W3TeS5 (space group C2/m) (pair: S Te) was studied in a learned potential, in random cells that it relaxed and DFT didn't, where its MLFF-predicted energy of ordering for MLFF-relaxed structures not relaxed in DFT equals 4 meV/atom.
Within a learned potential, in random cells that it relaxed and DFT didn't, Ba2HoGaSe5 (space group Cmc21) (pair: Ga Ho) is found to have a MLFF-predicted energy of ordering for MLFF-relaxed structures not relaxed in DFT of 76 meV/atom.